First-principles data

YB3O6 (R3) by r²SCAN => magnetic moment 0.00 μ_B/atom
Co2F5 (Immm) by r2SCAN+U => magnetic moment 0.00 μ_B/atom
K3NiMn2O6 (C2/m) by r2SCAN+U+rVV10 => magnetic moment 0.00 μ_B/atom
Ba3Ho4O9 (R32) by GGA-PBE (remark: 4f moments left out) => magnetic moment 0.00 μ_B/atom